Computed values

1. orthorhombic AlB3N4 in Imm2: PBE+D3(BJ) a-axis length 2.640 angstrom, b 12.68 angstrom, c-axis length 4.709 angstrom, theoretical density 2.432 g cm⁻³, average nearest-neighbor distance 1.500 angstrom, smallest first-neighbour distance of boron 1.367 angstrom
2. trigonal Co10NiCu in P3m1, +1.6% biaxial strain parallel to (0001): DFT-PBE a-axis length 2.542 angstrom, c-axis length 24.22 angstrom, theoretical density 8.720 g cm⁻³, average nearest-neighbor distance 2.467 angstrom, smallest first-neighbour distance of nickel 2.496 angstrom, longest center-to-vertex distance in the Ni coordination polyhedron 2.542 angstrom
3. Ca5OSe4 in I4/mmm, at 4 GPa: DFT-PBEsol a-axis length 3.978 angstrom, c-axis length 27.54 angstrom, theoretical density 4.056 g cm⁻³, average nearest-neighbor distance 2.632 angstrom, smallest first-neighbour distance of selenium 2.685 angstrom, longest center-to-vertex distance in the Se coordination polyhedron 3.033 angstrom
4. orthorhombic KBiZr2O6 in Pmm2, +3.6% uniaxial strain parallel to [010]: DFT-PBE a-axis length 4.108 angstrom, b 8.718 angstrom, c-axis length 4.198 angstrom, theoretical density 5.815 g cm⁻³, average nearest-neighbor distance 2.173 angstrom, smallest first-neighbour distance of zirconium 1.993 angstrom